Calculated properties

DFT-r2SCAN gives a Ga atom (bonded to 4 O; 3.90 Å from the defect) at an O vacancy (charge 0; the missing O was bonded to 2 Ga and 1 Zn; nearest metals Ga at 1.6 Å, Ga at 1.6 Å, Zn at 2.3 Å, Ga at 2.9 Å and Ga at 3.2 Å) in a-Ga-Zn-O (cation ratio Ga:Zn = 5:1) (remark: not checked against measurements; a learned potential made the glass; with the core hole its sign may differ) an initial-state Ga 1s binding-energy shift (relative to its element's mean in the defect-free film) of 0.08 eV and an initial-state Ga 1s binding-energy shift (relative to the same atom without the defect) of -0.02 eV. DFT-r2SCAN predicts that a Ga atom (with a share of the trapped electrons; neighbours O at 1.91, 1.94 and 1.95 Å; nearest metal Zn at 2.42 Å; 1.6 Å from the defect) at an O vacancy with one H 2.8 Å away (charge -1; as H on metal; the missing O was bonded to 1 Ga and 2 Zn; the metals nearest to the vacant site are Zn at 1.5 Å, Ga at 1.6 Å, Zn at 1.9 Å, Zn at 3.2 Å and Zn at 3.5 Å) in amorphous Ga-Zn oxide (Ga:Zn = 1:5) (remark: not checked against measurements; a learned potential made the glass; metals trap two of the electrons, and in HSE06 such forms are almost never as stable as charge +1; without the cell's charged background, about 0.2 eV higher per unit of positive charge; with the core hole its sign may differ) has an initial-state Ga 1s binding-energy shift (relative to its element's mean in the defect-free film) of 0.29 eV and an initial-state Ga 1s binding-energy shift (relative to the same atom without the defect) of 0.28 eV. DFT-r2SCAN predicts that a Ga atom (with a share of the trapped electrons; neighbours O at 1.92, 1.92 and 2.07 Å; nearest metal Zn at 2.36 Å; 3.43 Å from the defect) at interstitial H (charge -1; as a hydroxyl; nearest metals Ga at 2.4 Å, Zn at 2.5 Å, Zn at 2.5 Å, Ga at 2.8 Å and Ga at 3.0 Å) in a-Ga-Zn-O (cation ratio Ga:Zn = 1:1) (remark: not checked against measurements; a learned potential made the glass; metals trap two of the electrons; without the cell's charged background, about 0.2 eV higher per unit of positive charge; with the core hole its sign may differ) has an initial-state Ga 1s binding-energy shift (relative to its element's mean in the defect-free film) of -0.12 eV and an initial-state Ga 1s binding-energy shift (relative to the same atom without the defect) of -0.55 eV. DFT-r2SCAN predicts that a Ga atom (bonded to 4 O; 3.53 Å from the defect) at interstitial H (charge +1; as a hydroxyl; nearest metals Ga at 2.3 Å, Ga at 2.5 Å, Ga at 2.6 Å, Ga at 2.7 Å and Ga at 2.9 Å) in a-In-Ga-O (cation ratio In:Ga = 1:5) (remark: not checked against measurements; a learned potential made the glass; without the cell's charged background, about 0.2 eV higher per unit of positive charge; with the core hole its sign may differ) has an initial-state Ga 1s binding-energy shift (relative to its element's mean in the defect-free film) of -0.05 eV and an initial-state Ga 1s binding-energy shift (relative to the same atom without the defect) of 0.05 eV. DFT-r2SCAN gives a Ga atom (neighbours O at 1.89, 1.96, 2.00 and 2.01 Å; H at 1.63 Å; nearest metal Ga at 2.96 Å; 1.63 Å from the defect) at interstitial H (charge -1; as H on metal; nearest metals Ga at 1.6 Å, Ga at 1.8 Å, Ga at 2.9 Å, Ga at 3.1 Å and In at 3.2 Å) in a-In-Ga-O (cation ratio In:Ga = 1:2) (remark: not checked against measurements; a learned potential made the glass; usually not the lowest form at this charge; includes a lasting rearrangement of the glass; without the cell's charged background, about 0.2 eV higher per unit of positive charge; with the core hole its sign may differ) an initial-state Ga 1s binding-energy shift (relative to its element's mean in the defect-free film) of 0.07 eV and an initial-state Ga 1s binding-energy shift (relative to the same atom without the defect) of -0.20 eV. DFT-r2SCAN predicts that a Ga atom (bonded to 4 O; 1.94 Å from the defect) at an O vacancy (charge +2; the missing O was bonded to 1 In and 2 Ga; nearest metals Ga at 1.9 Å, Ga at 2.1 Å, In at 2.4 Å, In at 3.4 Å and In at 3.6 Å) in a-In-Ga-O (cation ratio In:Ga = 1:1) (remark: not checked against measurements; a learned potential made the glass; without the cell's charged background, about 0.2 eV higher per unit of positive charge; with the core hole its sign may differ) has an initial-state Ga 1s binding-energy shift (relative to its element's mean in the defect-free film) of 0.14 eV and an initial-state Ga 1s binding-energy shift (relative to the same atom without the defect) of 0.15 eV. DFT-r2SCAN gives a Ga atom (bonded to 5 O; 3.61 Å from the defect) at interstitial H (charge -1; as H on metal; nearest metals Ga at 1.5 Å, Ga at 2.6 Å, Ga at 2.6 Å, In at 2.9 Å and Zn at 3.2 Å) in amorphous indium gallium zinc oxide with an atomic ratio of In:Ga:Zn = 1:4:1 (remark: not checked against measurements; a learned potential made the glass; usually not the lowest form at this charge; includes a lasting rearrangement of the glass; without the cell's charged background, about 0.2 eV higher per unit of positive charge; with the core hole its sign may differ) an initial-state Ga 1s binding-energy shift (relative to its element's mean in the defect-free film) of -0.05 eV and an initial-state Ga 1s binding-energy shift (relative to the same atom without the defect) of 0.12 eV. DFT-r2SCAN gives a Ga atom (bonded to 4 O; 3.70 Å from the defect) at an O vacancy (charge 0; the missing O was bonded to 1 Ga and 3 Zn; nearest metals Zn at 1.7 Å, Zn at 1.8 Å, Zn at 1.9 Å, Ga at 3.0 Å and Zn at 3.2 Å) in a-Ga-Zn-O (cation ratio Ga:Zn = 1:2) (remark: not checked against measurements; a learned potential made the glass; includes a lasting rearrangement of the glass; with the core hole its sign may differ) an initial-state Ga 1s binding-energy shift (relative to its element's mean in the defect-free film) of -0.30 eV and an initial-state Ga 1s binding-energy shift (relative to the same atom without the defect) of 0.01 eV.